PBE0 run on orthorhombic C2N2Se3 [Pnma, #62] finished: calculated smallest direct gap = 3.688 eV
r²SCAN+SOC run on hexagonal In2PbC [P63/mmc, #194], in the In2SnC lattice finished: density of states within about 0.2 eV of the Fermi energy = 0.251 states/eV per atom
SOGGA run on GeSeTe, freestanding sheet finished: density of states within about 0.2 eV of the Fermi energy = 0.581 states/eV per atom
rVV10 run on C3H5NS2 [P-1] finished: harmonic average of the effective mass of holes over crystal directions = 1.260 m_e
SevenNet-l3i5 (machine-learned potential) run on Zn3BN3 [P4/mmm] finished: mean atomic volume = 11 Å^3/atom
HSE run on rhombohedral Mg4PdZn2 [R-3m, #166] finished: calculated energy gap = 0.0 eV
r²SCAN run on Ni3Ag3Ga2 [Pmmm] finished: bulk modulus = 144 GPa
rigid-ion Morse (force field) run on BaLi2O2 [I41/amd] finished: lowest optical-branch frequency at the BZ center (negative for an imaginary mode) = -86.32 cm-1
LDA run on monoclinic ordered Sn0.25Ge0.75Se0.75Te0.25 [Pm, #6], (001) in-plane biaxial strain of +1.2% (remark: doubtful) finished: electron effective mass = 0.23 m_e
AM05+SOC run on CsMoSO6 [P312] finished: density of states within about 0.2 eV of the Fermi energy = 0.256 states/eV per atom, largest on-site spin moment = 0.294 μ_B, largest absolute orbital contribution to an atom's magnetic moment = 0.002 μ_B
r²SCAN run on monoclinic Ca2Y3TiO8 [Cm, #8], in the Ca2Y3LuO8 lattice finished: nearest-neighbor distance averaged over all atoms = 2.205 Å, mean distance between the titanium site and the 6 closest atoms = 2.150 Å
GGA-PBEsol run on monoclinic La2AlLuO6 [Pm, #6], uniaxially strained by +2% along [001] finished: calculated smallest direct gap = 3.488 eV